compound, system, theory, remark, segregation energy from a substitutional site in bulk Al (negative if bound) [eV]
Cu at the Σ5 symmetric tilt grain boundary on the (210) plane with [001] tilt axis in fcc Al, "most stable interstitial site, one solute atom per 0.89 nm²", DFT-r2SCAN, this method missed its lab check, -0.57